Simulation summary

1. bare W(110), reaction [C4H9S]* + Ru(tmm)(CO)3 → [C4H9S]Ru(tmm)(CO)2* + CO (Ru(tmm)(CO)3 = tricarbonyl(trimethylenemethane)ruthenium) at a full inhibitor layer of butanethiol (bound by BuSH → C4H9S* + ½ H2; 6.1 per nm²), less one molecule per cell,, 1.48 nm² cell: rev-vdW-DF2//r2SCAN+rVV10 (remark: not checked against measurements; from a constrained structure, not a true saddle; the reference layer relaxed to a lower form; the top may be a constrained point on the way into the layer) ΔE‡ relative to the separated reactants 2.00 eV
2. a-SiO₂ (4.1 OH/nm²), reaction O-H* + TiBr4 → O-TiBr3* + HBr at a full inhibitor layer of (dimethylamino)trimethylsilane (bound by SiMe3(NMe2) + H* → SiC3H9* + C2H7N; 2.8 per nm²), less one molecule per cell,, slab cell with a surface area of 1.45 nm²: optB88-vdW//r2SCAN+rVV10 (remark: not checked against measurements; one patch of a glass that a learned potential made; the slab has a lower form) ΔE‡ relative to the separated reactants 0.13 eV, E_TS − E_IS, with the adsorbed state as initial state (IS) 0.83 eV, ΔE‡ shift of the TS level by the inhibitor (inhibited − uninhibited, best site on each) 0.37 eV, final-state energy with products adsorbed, relative to reactants at infinite separation -0.30 eV, reaction energy to the fully separated products, referenced to the separated reactants 0.08 eV
3. a-Al₂O₃ (7.2 OH/nm²), reaction MoCl5 → MoCl4* + Cl* at a full inhibitor layer of octylphosphonic acid (bound by OctPO3H2 → OctPO3H2*; 4.5 per nm²), less one molecule per cell,, slab cell with a surface area of 1.11 nm²: r2SCAN+rVV10 (remark: not checked against measurements; an unconfirmed saddle; one patch of a glass that a learned potential made; the reference layer relaxed to a lower form; the slab has a lower form) ΔE‡ relative to the separated reactants 0.69 eV, E_TS − E_IS, with the adsorbed state as initial state (IS) 1.75 eV, ΔE‡ shift of the TS level by the inhibitor (inhibited − uninhibited, best site on each) 2.45 eV
4. Ru (0001), bare, reaction RuO4 → RuO3* + O* at a full inhibitor layer of octylphosphonic acid (bound by OctPO3H2 → PC8H18O3* + ½ H2; 5.7 per nm²), slab cell with a surface area of 1.57 nm²: optB88-vdW//r2SCAN+rVV10 (remark: not checked against measurements; its electronic state is in doubt; the top may be a constrained point on the way into the layer) ΔE‡ relative to the separated reactants 2.09 eV, ΔE‡ shift of the TS level by the inhibitor (inhibited − uninhibited, best site on each) 6.66 eV
5. aminated (001) surface of monoclinic HfO₂ with bridging NH₂ and OH densities of 3.8 and 3.8 nm⁻², respectively, reaction N-H* + RuO4 → N-RuO3(OH)* (with one of the surface's N pulled off it and onto the Ru in the product's settled form), slab cell with a surface area of 1.06 nm²: optB88-vdW//r2SCAN+rVV10 (remark: r2SCAN+rVV10 missed its lab check on barriers; the slab has a lower form) ΔE‡ relative to the separated reactants 0.74 eV
6. bare TiN(100), reaction MoO2Cl2 → MoO2Cl* + Cl* at a full inhibitor layer of benzaldehyde (bound by benzaldehyde → benzaldehyde*; 2.2 per nm²), 1.78 nm² cell: optB88-vdW//r2SCAN+rVV10 (remark: not checked against measurements; from a constrained structure, not a true saddle; the inhibitors move aside, over an unknown barrier) ΔE‡ relative to the separated reactants -2.68 eV, ΔE‡ shift of the TS level by the inhibitor (inhibited − uninhibited, best site on each) 0.80 eV
7. Cu (111), bare, reaction [C4H9S]* + SiH(NMe2)3 → NMe2* + [C4H9S]SiH(NMe2)2 (SiH(NMe2)3 = tris(dimethylamino)silane) at a full inhibitor layer of butanethiol (bound by BuSH → C4H9S* + ½ H2; 6.1 per nm²), less one molecule per cell,, slab cell with a surface area of 1.48 nm²: rev-vdW-DF2//r2SCAN+rVV10 (remark: not checked against measurements; from a constrained structure, not a true saddle) ΔE‡ relative to the separated reactants 3.16 eV, E_TS − E_IS, with the adsorbed state as initial state (IS) 3.59 eV
8. hydroxylated wurtzite ZnO(0001) (5.6 bridging OH/nm²), reaction O-H* + Hf(NMe2)4 → O-Hf(NMe2)3* + HNMe2 (Hf(NMe2)4 = tetrakis(dimethylamido)hafnium) at a full inhibitor layer of aniline (bound by aniline + OH* → C6H6N* + H2O; 4.9 per nm²), less one molecule per cell,, slab cell with a surface area of 1.44 nm²: r2SCAN+rVV10 (remark: not checked against measurements; from a constrained structure, not a true saddle; its electronic state is in doubt; the polar slab has an unscreened field) ΔE‡ relative to the separated reactants 3.05 eV, E_TS − E_IS, with the adsorbed state as initial state (IS) 3.74 eV, ΔE‡ shift of the TS level by the inhibitor (inhibited − uninhibited, best site on each) 6.07 eV